First-principles data

With DFT-HSE06, we obtain for Au2Ag6Bi (Immm, No. 71) (applied [100]–[001] shear of +1.5%) an elastic strain energy of 0.531 meV per atom and a shearing stress of 0.585 GPa. Calculations on NbOBrI2 (C2/m, No. 12) ((010) in-plane biaxial strain of +1%, no out-of-plane cell relaxation) with MACE-MPA-0+D3(BJ) (machine-learned potential) yield an elastic strain energy of 0.561 meV per atom and a mean in-plane normal stress in the tension-positive convention of 0.279 GPa. Calculations on TiAu4 (I4/m, No. 87) (+2% isotropic strain within the (001) plane) with DFT (LDA) yield an elastic strain energy of 4.552 meV per atom and a mean in-plane normal stress in the tension-positive convention of 2.169 GPa. With MACE-MPA-0 (machine-learned potential), we obtain for Cr5Ir (P4/mmm, No. 123) (+3% isotropic strain within the (001) plane) an elastic strain energy of 18.82 meV per atom and a mean in-plane normal stress in the tension-positive convention of 8.136 GPa. With PET-MAD-S 1.6 (machine-learned potential), we obtain for Pd3Zn2In (P4/mmm, No. 123) (-1.2% uniaxial strain parallel to [100]) an elastic strain energy of 0.328 meV per atom and an axial stress under uniaxial loading (tensile positive) of -0.577 GPa. Calculations on Ga3In4As4Sb3 (R3m, No. 160) (-1% isotropic strain within the (0001) plane) with SOGGA11 yield an elastic strain energy of 2.107 meV per atom and a mean in-plane normal stress in the tension-positive convention of -1.060 GPa. With PET-OMat-S+D3(BJ) (machine-learned potential), we obtain for ordered Mg0.75Zn0.25O (Pmmm, No. 47) (+1% isotropic strain within the (100) plane) an elastic strain energy of 2.142 meV per atom and a mean in-plane normal stress in the tension-positive convention of 3.577 GPa. Calculations on SiN2 (Pa-3, No. 205) (+1.2% uniaxial strain parallel to [001]) with DFT-r2SCAN yield an elastic strain energy of 2.177 meV per atom and an axial stress under uniaxial loading (tensile positive) of 8.297 GPa. With vdW-DF2, we obtain for ZrSPo (Pnma) (+3% uniaxial strain along [100], other dimensions held) an elastic strain energy of 5.561 meV per atom and an axial stress under uniaxial loading (tensile positive) of 1.930 GPa. With SevenNet-l3i5 (machine-learned potential), we obtain for RbLiGeF6 (P312, No. 149) (+2% isotropic strain within the (11-20) plane) an elastic strain energy of 1.879 meV per atom and a mean in-plane normal stress in the tension-positive convention of 0.913 GPa. With DFT-r2SCAN, we obtain for Ag2Ta2Se5S (Cm) (+2% uniaxial strain along [010], other dimensions held) an elastic strain energy of 3.760 meV per atom and an axial stress under uniaxial loading (tensile positive) of 2.906 GPa. With DFT-r2SCAN, we obtain for GeSe2 (Fdd2, No. 43) (+2.4% isotropic strain within the (100) plane) an elastic strain energy of 2.728 meV per atom and a mean in-plane normal stress in the tension-positive convention of 0.649 GPa. Calculations on body-centered cubic Ag (+3.6% uniaxial strain parallel to [001]) with DFT-PBEsol (remark: doubtful) yield an elastic strain energy of -5.509 meV per atom. Calculations on ordered MgNi5As1.5P0.5 (C2, No. 5) (+3% isotropic strain within the (010) plane) with CHGNet 0.3.0 (machine-learned potential) yield an elastic strain energy of 7.663 meV per atom and a mean in-plane normal stress in the tension-positive convention of 2.996 GPa. Calculations on Ge3As2Sb (C2/m, No. 12) (+3% isotropic strain within the (001) plane) with r2SCAN+D3(BJ) yield an elastic strain energy of 12.06 meV per atom and a mean in-plane normal stress in the tension-positive convention of 2.522 GPa. Calculations on gray As (R-3m) (+2.4% biaxial strain in the (0001) plane) with PBEsol+D3(BJ) yield an elastic strain energy of 12.42 meV per atom and a mean in-plane normal stress in the tension-positive convention of 4.157 GPa. Calculations on ordered Cd0.4Hg0.6S0.4Se0.6 (Cm, No. 8) (-2.4% isotropic strain within the (100) plane) with MACE-MPA-0 (machine-learned potential) yield an elastic strain energy of 6.241 meV per atom and a mean in-plane normal stress in the tension-positive convention of -1.427 GPa. Calculations on CsRb2RhO4 (I-4m2, No. 119) (uniaxially strained by -3% along [001], zero transverse strain) with CHGNet 0.3.0 (machine-learned potential) yield an elastic strain energy of 1.893 meV per atom and an axial stress under uniaxial loading (tensile positive) of -0.812 GPa. With SevenNet-0 (machine-learned potential), we obtain for W6Cu7 (R-3m, No. 166) (uniaxially strained by +3% along [1-100], zero transverse strain) an elastic strain energy of 10.24 meV per atom and an axial stress under uniaxial loading (tensile positive) of 8.424 GPa. With PET-OMat-S+D3(BJ) (machine-learned potential), we obtain for Hf2CN4 (P-3m1) (+3% biaxial strain in the (0001) plane, other dimensions held) an elastic strain energy of 25.96 meV per atom and a mean in-plane normal stress in the tension-positive convention of 10.53 GPa. With DFT-r2SCAN, we obtain for Hf2Ti2In (Pmmm) (+1% biaxial strain in the (001) plane) (remark: doubtful) an elastic strain energy of 1.761 meV per atom. With CHGNet 0.3.0 (machine-learned potential), we obtain for Sr4Ag3Sn (Pmm2, No. 25) ((001) in-plane biaxial strain of +3%, no out-of-plane cell relaxation) an elastic strain energy of 9.727 meV per atom and a mean in-plane normal stress in the tension-positive convention of 1.515 GPa. With DFT-PBEsol, we obtain for MgBe3Ge4P8 (C2, No. 5) ((001) in-plane biaxial strain of -2.25%, no out-of-plane cell relaxation) (remark: doubtful: two programs disagree under PBEsol) an elastic strain energy of 12.75 meV per atom. With MACE-MPA-0 (machine-learned potential), we obtain for Ti4SnSiC2 (P-6m2) (-1% uniaxial strain along [11-20]) an elastic strain energy of 1.054 meV per atom and an axial stress under uniaxial loading (tensile positive) of -2.448 GPa. With PET-OMat-S (machine-learned potential), we obtain for Pb3STe2 (Immm, No. 71) (+1.5% isotropic strain within the (010) plane) an elastic strain energy of 4.882 meV per atom and a mean in-plane normal stress in the tension-positive convention of 1.529 GPa. With CHGNet 0.3.0 (machine-learned potential), we obtain for A15 Ta3Au (Pm-3n, No. 223) (-2.4% uniaxial strain parallel to [110]) an elastic strain energy of 3.295 meV per atom and an axial stress under uniaxial loading (tensile positive) of -2.457 GPa. With PET-OMat-S (machine-learned potential), we obtain for Co4Ni (Immm, No. 71) (+1% isotropic strain within the (100) plane) an elastic strain energy of 2.586 meV per atom and a mean in-plane normal stress in the tension-positive convention of 3.782 GPa. With PET-OMAD-S (machine-learned potential), we obtain for Cu4Al2InBS8 (C2, No. 5) ((001) in-plane biaxial strain of +1%, no out-of-plane cell relaxation) an elastic strain energy of 2.181 meV per atom and a mean in-plane normal stress in the tension-positive convention of 1.951 GPa. With EAM (force field), we obtain for Ti4Al3 (P6/mmm, No. 191) (+2% uniaxial strain parallel to [11-20]) (remark: doubtful: it relaxed to a cell whose proportions differ from the given one's by over 8%) an elastic strain energy of 2.866 meV per atom and an axial stress under uniaxial loading (tensile positive) of 2.735 GPa. Calculations on beta-acetonitrile (C2H3N) (uniaxially strained by +4.5% along [010], zero transverse strain) with r2SCAN+D3(BJ) yield an elastic strain energy of 1.162 meV per atom and an axial stress under uniaxial loading (tensile positive) of 0.785 GPa. With DFT-r2SCAN, we obtain for β-PbO2 (P4_2/mnm, No. 136) (+3% isotropic strain within the (001) plane) an elastic strain energy of 11.47 meV per atom and a mean in-plane normal stress in the tension-positive convention of 4.426 GPa. Calculations on orthorhombic CsPbBr3 (-2% uniaxial strain parallel to [001]) with DFT-r2SCAN yield an elastic strain energy of 0.971 meV per atom and an axial stress under uniaxial loading (tensile positive) of -0.377 GPa.